{"formula": "orthorhombic Hf2SnO6", "sg": "Pbcn, No. 60", "xc": "an optimally tuned hybrid (PBE-based, with a spin-orbit correction)", "excess of the minimum direct energy gap over E_g as predicted by the optimally tuned hybrid [eV]": 0.00}
{"formula": "tetragonal MgZn3Se4", "sg": "P-4m2, No. 115", "xc": "an optimally tuned hybrid (PBE-based, with a spin-orbit correction)", "excess of the minimum direct energy gap over E_g as predicted by the optimally tuned hybrid [eV]": 0.00}
{"formula": "CdSO4", "sg": "Cmcm", "xc": "an optimally tuned hybrid (PBE-based, with a spin-orbit correction)", "excess of the minimum direct energy gap over E_g as predicted by the optimally tuned hybrid [eV]": 0.42}
{"formula": "BaBiO2I", "sg": "Cmcm", "xc": "an optimally tuned hybrid (PBE-based, with a spin-orbit correction)", "excess of the minimum direct energy gap over E_g as predicted by the optimally tuned hybrid [eV]": 0.18}
{"formula": "tetragonal cesium tetrafluoroborate (CsBF4)", "sg": "I41/amd, No. 141", "xc": "an optimally tuned hybrid (PBE-based, with a spin-orbit correction)", "excess of the minimum direct energy gap over E_g as predicted by the optimally tuned hybrid [eV]": 0.00}
{"formula": "monoclinic ScHf3N5", "sg": "Cm, No. 8", "xc": "an optimally tuned hybrid (PBE-based, with a spin-orbit correction)", "excess of the minimum direct energy gap over E_g as predicted by the optimally tuned hybrid [eV]": 0.24}
{"formula": "orthorhombic RhNbO4", "sg": "Cmm2, No. 35", "xc": "an optimally tuned hybrid (PBE-based, with a spin-orbit correction)", "excess of the minimum direct energy gap over E_g as predicted by the optimally tuned hybrid [eV]": 0.10}
{"formula": "monoclinic cadmium disulfate (CdS2O7)", "sg": "P21, No. 4", "xc": "an optimally tuned hybrid (PBE-based, with a spin-orbit correction)", "excess of the minimum direct energy gap over E_g as predicted by the optimally tuned hybrid [eV]": 0.04}
{"formula": "Ba2OI2", "sg": "Ibam", "xc": "an optimally tuned hybrid (PBE-based, with a spin-orbit correction)", "excess of the minimum direct energy gap over E_g as predicted by the optimally tuned hybrid [eV]": 0.28}
{"formula": "rhombohedral LiLa2AsO6", "sg": "R-3, No. 148", "xc": "an optimally tuned hybrid (PBE-based, with a spin-orbit correction)", "excess of the minimum direct energy gap over E_g as predicted by the optimally tuned hybrid [eV]": 0.22}
{"formula": "orthorhombic rubidium metatitanate (Rb2TiO3)", "sg": "Cmce, No. 64", "xc": "an optimally tuned hybrid (PBE-based, with a spin-orbit correction)", "excess of the minimum direct energy gap over E_g as predicted by the optimally tuned hybrid [eV]": 0.02}
{"formula": "orthorhombic Ca4SeS3", "sg": "Cmmm, No. 65", "xc": "an optimally tuned hybrid (PBE-based, with a spin-orbit correction)", "excess of the minimum direct energy gap over E_g as predicted by the optimally tuned hybrid [eV]": 0.00}
{"formula": "rhombohedral lanthanum gallate", "xc": "an optimally tuned hybrid (PBE-based, with a spin-orbit correction)", "excess of the minimum direct energy gap over E_g as predicted by the optimally tuned hybrid [eV]": 0.11}
{"formula": "rhombohedral PbPtF6", "sg": "R-3m, No. 166", "xc": "an optimally tuned hybrid (PBE-based, with a spin-orbit correction)", "excess of the minimum direct energy gap over E_g as predicted by the optimally tuned hybrid [eV]": 0.39}
{"formula": "tetragonal calcium silicon nitride (CaSiN2)", "sg": "I-42d, No. 122", "xc": "an optimally tuned hybrid (PBE-based)", "excess of the minimum direct energy gap over E_g as predicted by the optimally tuned hybrid [eV]": 0.18, "tuned short-range exact-exchange mixing parameter [%]": 24.4, "spread of the WF selected for tuning [Å²]": 1.61}
{"formula": "monticellite (CaMgSiO4)", "sg": "Pnma", "xc": "an optimally tuned hybrid (PBE-based)", "excess of the minimum direct energy gap over E_g as predicted by the optimally tuned hybrid [eV]": 0.00, "tuned short-range exact-exchange mixing parameter [%]": 35.5, "spread of the WF selected for tuning [Å²]": 1.13}